formula; symmetry; case; functional; remark; result
Mg₃ZnO₄(112̄0); P3m1, No. 156; film thickness 8.2 Å; MACE-MPA-0 (machine-learned potential); -; surface energy σ 1.25 J/m2
Ni₂PAs(112̄0); P6̄m2, No. 187; film thickness 3.5 Å; r2SCAN; -; E_vac − EF 4.92 eV
CdZn₃S₄; -; slab cut parallel to the (112̄0) plane, with a thickness of about 8 Å, orientation given in the ordered crystal's own axes; r2SCAN; -; IP 6.45 eV
W₃MoGeSi₇; Amm2, No. 38; Hf(W) defect (next to 10 Si), 1 of 6 replaced; PBE; -; density of states N(E) averaged over approximately EF ± 0.4 eV 0.218 states/eV per atom
AlInGa₆P₂As₆; Cm, No. 8; -; LDA; -; "directionally averaged hole effective mass (harmonic mean) 0.119 m₀; enthalpy of mixing ΔH_mix from the Pm end members InGa₃PAs₃ and AlGa₃PAs₃ 1.101 meV per atom"
PbF₄; I4/mmm, No. 139; two-dimensional structure, 3-layer slab; PBE0@PBE; doubtful: the k-points may have missed a band edge, or a crossing of bands; IP 12.94 eV
Sc₄AlInN₆; C2/m, No. 12; -; LDA; -; directionally averaged hole effective mass (harmonic mean) 0.489 m₀
Sn₃SiGe₂O₁₂; P2, No. 3; -; PBE; -; average volume per atom 16.3 A^3/atom
half-Heusler MgPtSb(110); F4̄3m, No. 216; film thickness 6.7 Å; PBE; -; density of states N(E) averaged over approximately EF ± 0.2 eV 0.568 states/eV per atom
PdAg₂; -; slab cut parallel to the (001) plane, t_film ≈ 9 Å, surface ∥ parent {110}_cubic, outermost Ag → Cu; RPBE; -; N(EF) 0.301 states/eV per atom
PbSi5; C2/m; -; PBEsol; -; ΔEf 0.19 eV/atom
LiCo₂O₄; P2/m, No. 10; Fe(Co) defect (site 2 of 2), with 25% iron; PBE; -; "lattice parameter a 4.857 angstrom; unit cell dimension b 2.830 angstrom; length of lattice vector c 5.184 angstrom; average distance from the dopant site to its 6 nearest neighbors 1.880 angstrom; ΔV/V (per-atom volumes) 0.547 %"
Mn2AuAl; Pmmm; (110) surface, 9.0 Å film; PBEsol; -; E_vac − EF 4.68 eV
Sr₂PtAgAs₂; P6̄m2, No. 187; Pt(Ag) (q = 0) defect, 24-atom supercell, referenced to the pure elements; BLYP; doubtful: it includes the strain energy of another functional's geometry; formation energy E_f -0.96 eV
hexagonal close-packed Ru(101̄0); -; film thickness 18.8 Å; PBEsol; -; density of states N(E) averaged over approximately EF ± 0.2 eV 1.097 states/eV per atom
HfCoGa(101̄0); P6̄2m, No. 189; film thickness 17.9 Å; LDA; -; theoretical band-gap energy 0.00 eV